InNa4Br5 (space group I4/m) by r2SCAN+rVV10 => formation energy per atom -1.70 eV atom⁻¹
ScCr6Ge6 (space group P6/mmm), (10-11) surface, 11.5 Å film by DFT (LDA) (remark: doubtful: the cells may be in different spin or electronic states, so their differences needn't come from the stated change) => workfunction 4.82 eV